When a neutral missing cadmium atom in trigonal Cd1 Se1 Te1 Zn1 in #156 (36-site supercell, all Δμ = 0 relative to the elemental phases) is calculated with DFT-PBE (remark: doubtful: it includes the strain energy of another functional's geometry), the energy of formation is 2.26 eV.
We ran SevenNet-l3i5 (machine-learned potential) on a neutral missing platinum atom in rhombohedral lithium platinum osmium oxide Li$_2$PtOsO$_6$ in #148 (40-site supercell, all Δμ = 0 relative to the elemental phases) and found that its energy of formation is 0.44 eV.
When a neutral missing nickel atom in orthorhombic intermetallic Fe$_2$PtNi in #65 (32-site supercell, all Δμ = 0 relative to the elemental phases) is calculated with MACE-MPA-0 (machine-learned potential), the energy of formation is 1.61 eV.
When a neutral W vacancy in a sheet of WS2 (under +1.2% of biaxial strain in its plane, 36-atom cell, W-rich) is calculated with DFT (r2SCAN) (remark: doubtful: it includes the strain energy of another functional's geometry), the energy of formation is 6.84 eV.
When a neutral hydrogen interstitial in orthorhombic H1 Li1 S1 in #40 (48-site supercell, all Δμ = 0 relative to the elemental phases) is calculated with DFT-PBE (remark: doubtful: it includes the strain energy of another functional's geometry), the energy of formation is 1.85 eV.
When a neutral missing nitrogen atom (site 2 of 8) in monoclinic Ge3 N8 Si2 Sn1 in #6 (28-site supercell, all Δμ = 0 relative to the elemental phases) is calculated with DFT-PBE (remark: doubtful: it includes the strain energy of another functional's geometry), the energy of formation is 1.57 eV.
When neutral silicon on the carbon site (site 3 of 3) in trigonal C3 Ge1 Si3 Sn1 in #156 (32-site supercell, all Δμ = 0 relative to the elemental phases) is calculated with optB86b-vdW (remark: doubtful: it includes the strain energy of another functional's geometry), the energy of formation is 1.71 eV.
When a neutral interstitial oxygen atom in orthorhombic intermetallic Mg$_{14}$HfSn in #38 (32-site supercell, all Δμ = 0 relative to the elemental phases) is calculated with MACE-MPA-0 (machine-learned potential), the energy of formation is -4.86 eV.
When a neutral Pb vacancy (site 2 of 4) in Pb4SnSe2Te3 in Cm (30-atom cell, from the pure elements) is calculated with DFT-PBEsol, the energy of formation is 1.77 eV.
When a neutral missing hafnium atom in orthorhombic hafnium tungsten titanium oxide Hf$_2$WTiO$_8$ in #65 (24-site supercell, all Δμ = 0 relative to the elemental phases) is calculated with DFT (LDA) (remark: doubtful), the energy of formation is 5.63 eV.
When a neutral missing molybdenum atom in molybdenite (MoS$_2$) in #194 (Mo-rich environment, 24 atoms per supercell) is calculated with DFT (LDA) (remark: doubtful: it includes the strain energy of another functional's geometry), the energy of formation is 7.15 eV.
We ran SevenNet-l3i5 (machine-learned potential) on a neutral missing silver atom (6-fold site) in hexagonal intermetallic BaAg$_5$ in #191 (Ag-rich environment, 36 atoms per supercell) and found that its energy of formation is 0.42 eV.